First-principles data

Within r2SCAN, Er4Ir7Ge6 (space group Im-3m) (remark: 4f levels left out) is found to have a theoretical band gap of 0.0 eV.

Within r2SCAN, the (11-1) surface of Co2Ge3 (space group C2/c) is found to have an adsorption energy of F by r2SCAN of -0.74 eV.

Within r2SCAN, Mn$_{3}$TiN$_{4}$ (manganese titanium nitride) (space group #123) (remark: the magnetic order is undecided) is found to have a net magnetic moment of 0.0 μB/atom.

Ti$_{4}$Nb$_{4}$Re$_{4}$Hg$_{3}$ intermetallic (space group #139) was studied in r2SCAN, where its formation energy equals -0.3 eV/atom.

Ba4TiTe2O12 (space group R-3m) was studied in r2SCAN, where its net magnetic moment equals 0.0 μB/atom.

Within HSE06 with spin-orbit coupling where it matters, averaged at 300 K, over all directions, antiperovskite Mg$_{3}$NSb is found to have a mean hole mass in HSE06 of 0.34 mₑ.

Within r2SCAN, SrSnAs$_{2}$ (strontium tin arsenide) (space group #166) is found to have a net magnetic moment of 0.0 μB/atom.

Within HSE06, AgPaO$_{3}$ (silver protactinium oxide) (space group #62) is found to have a formation energy of -2.6 eV/atom.

Ag$_{5}$AlTe$_{4}$ (silver aluminum telluride) (space group #111) was studied in r2SCAN+rVV10, where its net magnetic moment equals 0.0 μB/atom.

Within r2SCAN+rVV10, GeO$_{6}$Se$_{2}$ (space group #205) is found to have a volume of 13 Å³/atom.

The (100) surface of BaHfW2O6 (space group Amm2) was studied in r2SCAN, where its surface energy equals 1.0 J/m2.

Within r2SCAN, Zn$_{2}$PtO$_{4}$ (zinc platinum oxide) (space group #8) is found to have a volume of 11 Å³/atom.